DFT results

DFT-r2SCAN predicts that Re3HS4 (C2/m, No. 12) has an electron effective mass of 0.63 mₑ.

r2SCAN+rVV10 predicts that Ba2SrGa2As4 (C2/m, No. 12) has a mean net atomic charge of Ba from Bader analysis of 1.33 e, a mean net atomic charge of Sr from Bader analysis of 1.40 e, a mean net atomic charge of Ga from Bader analysis of 0.59 e and a mean net atomic charge of As from Bader analysis of -1.31 e.